compound  space group  system  theory  remark  result
a-Na2Si2O5  -  one He atom  r2SCAN on r2SCAN+rVV10 geometries  not checked against measurements; a learned potential made the glass  insertion energy at the most favorable site (from the gas phase, negative when bound, median across 5 cells) 0.02 eV
cubic Y2O3  Ia-3  Al on Y's site next to Al on Y's site, charge -1, spin 1/2, on the Y site with 6 O at a mean 2.28 Å and the Y site with 6 O at a mean 2.28 Å, about C1 symmetry, nucleus: Y with 6 O at 2.27 to 2.35 Å, 3.8 Å from the atom with the most spin  r2SCAN on HSE06 geometries  hardly checked against measurements for such a metal; the orbital term is left out, and may be large; the isotropic part lacks core polarization  ⁸⁹Y Fermi contact coupling a_iso -19.5 MHz; ⁸⁹Y dipolar hyperfine coupling constant T (A∥ = A_iso + 2T) -1.07 MHz
reaction cyclo[CH2CH2CH2CHCHCH]* → chd* + H* on Si-terminated hexagonal MoSi2(10-11)  -  chd: 1,3-cyclohexadiene  r2SCAN+rVV10//rev-vdW-DF2  not checked against measurements  ΔrE for separately adsorbed species -0.28 eV
amorphous gallium zinc oxide with an atomic Ga:Zn ratio of 5:1  -  O atom (bonded to 2 Ga and 1 Zn; 2.67 Å from the defect) at interstitial H (charge -1; as a hydroxyl; nearest metals Ga at 2.5 Å, Zn at 2.6 Å, Ga at 2.7 Å, Zn at 2.8 Å and Ga at 3.0 Å)  LAK on r2SCAN geometries  such values missed their lab check; a learned potential made the glass; metals trap two of the electrons  NQCC C_Q for ¹⁷O 4.60 MHz
elementary step AlCl* → Al* + Cl* on the Al-terminated (10-11) surface of Ni2Al3  -  -  harmonic transition-state theory on optB88-vdW//rev-vdW-DF2  the same calculation in rev-vdW-DF2 missed its lab check on barriers; the saddle has no imaginary mode on a rigid slab  log10 of the forward rate constant in s⁻¹ at 200 °C 8.3; log10 of the forward rate constant in s⁻¹ at 300 °C 9.0; log10 of the forward rate constant in s⁻¹ at 400 °C 9.5; log10 of the backward rate constant in site⁻¹ s⁻¹ at 300 °C and unit coverages 6.6; log10 of the reaction probability per gas-surface collision at 300 °C 0.0
gas-phase dissociation Mg(EtCp)(NH2) → Mg(NH2) + EtCp  -  -  CCSD(T)//ωB97X-D3(BJ)  not checked against measurements  0 K bond dissociation energy 3.58 eV
monoclinic HfO2  P21/c  Os on Hf's site, charge -3, spin 1/2, about C1 symmetry, nucleus: O with 1 Os at 2.01 Å and 3 Hf at 2.07 to 2.22 Å, 2.01 Å from the atom with the most spin  hybrid DFT (HSE06)  this charge is never the stable one  ¹⁷O A-tensor eigenvalue of smallest magnitude 6.57 MHz; ¹⁷O A-tensor eigenvalue of intermediate magnitude 8.70 MHz; oxygen-17 hyperfine interaction tensor eigenvalue farthest from zero -14.3 MHz; core spin-polarisation contribution to A_iso(¹⁷O) 4.68 MHz
α-cristobalite SiO2(101) with 4.9 single silanols per nm²  -  reaction O-Sn(iPr)(NMe2)2* + H2O → O-Sn(iPr)(NMe2)(OH)* + HNMe2 (co-reactant's ligand exchange; following O-H* + Sn(iPr)(NMe2)3 → O-Sn(iPr)(NMe2)2* + HNMe2; the grafted Sn is bonded to one O of the surface), 1.63 nm² cell  r2SCAN+rVV10  -  slab HOMO energy vs. vacuum after reaction (any gas-phase product removed) -5.79 eV; energy of the slab's lowest unoccupied state relative to the vacuum level after reaction and removal of any gas-phase product -1.95 eV; difference in surface-normal dipole per cell, reacted surface without any gaseous product minus the step's starting surface (positive towards the vacuum) -0.14 e Å
amorphous gallium zinc oxide with an atomic Ga:Zn ratio of 1:1  -  Zn atom (neighbours O at 1.90, 1.92 and 1.93 Å; nearest metal Ga at 3.20 Å; 2.56 Å from the defect) at an O vacancy holding one H (charge 0; as H on metal; the missing O was bonded to 2 Ga and 2 Zn; nearest metals Zn at 1.8 Å, Ga at 2.1 Å, Zn at 2.6 Å, Ga at 2.8 Å and Zn at 3.1 Å)  LAK on r2SCAN geometries  not checked against measurements; a learned potential made the glass; it may ionize in a larger cell; the isotropic part lacks core polarization; this form is never the stable one in HSE06  zinc-67 isotropic hyperfine constant 81.9 MHz; ⁶⁷Zn hyperfine coupling Axx (smallest-magnitude principal value) 80.9 MHz; principal ⁶⁷Zn hyperfine coupling constant of intermediate magnitude 81.0 MHz; largest-magnitude principal value of the ⁶⁷Zn hyperfine tensor 83.7 MHz
interstitial H near the pseudomorphic In0.5Ga0.5As/InP(001) interface  -  distance 7.0 Å into InP from interface 1, bonding: 1 P at q = +1, 1 In at q = -1  hybrid DFT (HSE06)  one site in one model; one charge is only metastable; its depth differs with its charge; this method missed its lab check; includes rebonding  trap energy ET − Ev in In0.5Ga0.5As band-edge reference, vertical transition 0 → -1 1.39 eV; lattice relaxation energy following the vertical 0 → -1 transition 0.87 eV; ΔQ between the relaxed geometries of charge states 0 and -1 8.3 amu^½ Å
H interstitial in amorphous In-W-O (In:W = 14:1)  -  156-atom model no. 4  HSE06 (relaxed in HSE06) + transition-state theory with r2SCAN prefactors  a learned potential made the glass; the activation energy is too high, to judge by measurements on In-Ga-Zn oxides  Ea of defect diffusion in charge state +1, 100–400 °C 1.01 eV; base-10 logarithm of the diffusivity prefactor D0 in cm²/s in the +1 charge state, 100–400 °C -2.4
Li/Hf co-doped rocksalt AlN with 2.08% Li and 4.17% Hf on the cation sites  -  fully relaxed, single Al45Hf2LiN48 SQS  r2SCAN+rVV10  -  Al effective coordination number 5.9; average length of bonds to Al 2.024 Å; Li effective coordination number 6.0; average length of bonds to Li 2.123 Å; Hf effective coordination number 5.9; average length of bonds to Hf 2.114 Å
prereaction complex for the ligand exchange TiHBr3(g) + AlH3(g) → TiH2Br2(g) + AlH2Br(g)  -  singlet state  ωB97M-V//ωB97X-D3(BJ)  not checked against measurements  enthalpy at 298 K with respect to the infinitely separated reactants -116.1 kJ/mol
the reaction Al(CH3CH(CH2)CH3)2* + CuCl* → Al(CH3CH(CH2)CH3)2Cl* + Cu* on Al/Cu-terminated θ-CuAl2(101)  -  -  r2SCAN+rVV10//rev-vdW-DF2  the same calculation in rev-vdW-DF2 missed its lab check; the saddle is only one stage's, and another may be higher; DFT didn't follow the whole path  ΔE‡ from the separately adsorbed reactants 0.06 eV
bare Cu(100)  -  surface Cu atom (bonded to H and 8 Cu, and to Si of the adsorbate; 0.1 Å above the adsorbate-free surface's top heavy atom; one of 3 alike) beside reacted SiH3(NiPr2) (split into C6H16NSi (on Cu) and H (on Cu)), coverage 0.99 per nm²  r2SCAN on r2SCAN+rVV10 geometries  other products may be lower  Bader atomic charge q(Cu) in the electronic ground state 0.06 e; net Bader charge of the core-ionized copper atom, core-hole charge included 0.56 e; initial-state Cu 2p3/2 CLS range over like atoms (max − min) 0.30 eV
zinc blende Al0.75Sc0.25N with Ca on 8.33% of the cation sites and Ti on 8.33% of the cation sites  -  stress-free, one quasi-random Al28Sc12Ti4Ca4N48 cell  HSE06 on r2SCAN+rVV10 geometries  not checked against measurements  valence band offset relative to the wurtzite phase (anion-aligned) -0.12 eV; CBM offset from the wurtzite phase with alignment at the anions -0.01 eV
hexagonal La2O3  P-3m1  vacancy of O next to interstitial H, charge -3, spin 1, on the O site with 4 La at a mean 2.39 Å, about C3v symmetry, nucleus: La with 7 O at 2.36 to 2.87 Å and 1 H at 2.38 Å, 3.76 Å from the atom with the most spin  PBEsol on HSE06 geometries  hardly checked against measurements for such a metal; not fully relaxed; the orbital term is left out, and may be large; the isotropic part lacks core polarization  ¹³⁹La Fermi contact hyperfine coupling -5.34 MHz; ¹³⁹La dipolar hyperfine term A_dip (A∥ = A_iso + 2A_dip) -0.18 MHz
titanium silicon carbide  P63/mmc  diffusion of interstitial O, stable configuration: substitutional O on the C sublattice plus the ejected C atom  RPBE on rescaled r2SCAN geometries  not checked against measurements; the lowest interstitial has a host atom off its site, which may take a high barrier to reach; reaching this path from the most stable site may cost more  Em in the (001) plane (w/o ZPE) 1.08 eV; diffusion barrier in the (001) plane with r2SCAN zero-point correction 1.05 eV
phosphosilicate glass with one P to eight Si (modelled as Si32P4O74)  -  reaction Si-O + CH3OH → Si-OCH3 + H-O of one molecule with one Si-O bond, at the bond with the lowest transition state found  r2SCAN+rVV10  barely checked against measurements; the glass is a bond-switching model; probably about 0.2 eV too low, to judge by coupled cluster on molecules  ΔE‡ relative to the molecule's lowest minimum beside the bond 0.74 eV
OH on Sb's site in free-standing monolayer antimonene (buckled honeycomb)  -  -  r2SCAN+rVV10 + spin-orbit coupling  such values missed their lab check  donor level (+/0) above Ev -0.49 eV; donor level (+/0) below Ec 1.72 eV; (+1/0) transition level referenced to vacuum -5.29 eV; acceptor level (0/-) above Ev 1.02 eV; acceptor level (0/-) below Ec 0.21 eV; (0/-1) transition level referenced to vacuum -3.78 eV
hydroxyl-terminated beta-Ga2O3 (010) surface carrying 5.8 OH/nm² at terminal sites and 5.8 OH/nm² at bridging sites  -  N atom (in C4H13N2OSn; bonded to 2 C and Sn, and to Ga of the surface) of the adsorbed product of the step O-Sn(NMe2)3* + H2O → O-Sn(NMe2)2(OH)* + HNMe2 (earlier: Sn(NMe2)4 binds at O-H and loses NMe2 as HNMe2), coverage = 0.73/nm2  r2SCAN ΔSCF on r2SCAN+rVV10 geometries  not checked against measurements; the product may have lower forms  N 1s BE shift vs. N bonded to 2 C and Sn in Sn(NMe2)4(g) 0.42 eV; N 1s core-level shift in the initial-state approximation, referenced to N bonded to 2 C and Sn in gaseous tetrakis(dimethylamino)tin 1.59 eV; final-state component of the N 1s XPS shift relative to N with 2 C and Sn neighbors in gaseous tetrakis(dimethylamido)tin -1.17 eV
amorphous In-Ga-Zn oxide (In:Ga:Zn = 1:3:2)  -  In atom (bonded to 5 O at 2.05 to 2.24 Å), defect-free, quenched sample 8  r2SCAN with semicore states  such values missed their lab check, which had only other elements; a learned potential made the glass; the sign means little, as η is near 1  C_Q(¹¹⁵In) 253 MHz
low-density a-InGaZnO4 model with ρ = 5.53 g·cm⁻³  -  O atom (neighbours Zn at 1.95 Å (which has 4 O), In at 2.08 Å (5 O), In at 2.08 Å (5 O); 3.44 Å from the defect) at an O vacancy with one H 3.2 Å away (charge 0; as H on metal; the missing O was bonded to 3 In and 1 Ga; the metals nearest to the vacant site are In at 1.9 Å, Zn at 2.1 Å, In at 2.3 Å, Ga at 3.0 Å and Ga at 3.5 Å)  HSE06 on r2SCAN geometries  not checked against measurements; a learned potential made the glass; this form is never the stable one in HSE06  isotropic component of the ¹⁷O hyperfine tensor -53.5 MHz; principal ¹⁷O HFCC (smallest in magnitude) -42.8 MHz; ¹⁷O hyperfine tensor eigenvalue of second-largest magnitude -43.2 MHz; oxygen-17 principal hyperfine parameter A of largest magnitude -74.5 MHz
ZrO2 + 6.25 at.% Ca + 6.25 at.% Mo (cation basis), orthorhombic Pbca, antipolar  -  fully relaxed, single Zr28Ca2Mo2O64 SQS  r2SCAN+rVV10  -  Bader charge of Ca (average) 1.59 e; Bader charge of Zr (average) 2.69 e; Bader charge of Mo (average) 2.86 e; Bader charge of O (average) -1.31 e